Within r2SCAN meta-GGA, monoclinic Au₉Cu₈Ag (space group #12) (intermediate defect pair) is found to have a closest separation of the Ag atom pair of 3.483 Å. Within r2SCAN meta-GGA, orthorhombic BaNb₆AgO₉ (space group #25) (intermediate defect pair) is found to have a closest separation of the Ag atom pair of 4.108 Å. Within r2SCAN meta-GGA, monoclinic Sr₂Cu₇AgAs₄ (space group #6) (intermediate defect pair) is found to have a closest separation of the Ag atom pair of 3.978 Å.